Simulation summary

- α-cristobalite SiO2(101) with 4.9 single silanols per nm², etch step (*O)SiF3 + HCl(g) + H2O(g) → *OH + H2O(g) + SiClF3(g) (HCl breaking the last Si-O back bond, with H2O as the proton's relay; once the site has reacted with 2 HF), 1.63 nm² cell: HSE06-D3(BJ)//r2SCAN+rVV10 with a CCSD(T) cluster correction (remark: not checked against measurements; a proton is already shared or passed in the adsorbed state) E_coads (both molecules before reaction, negative when bound) -0.90 eV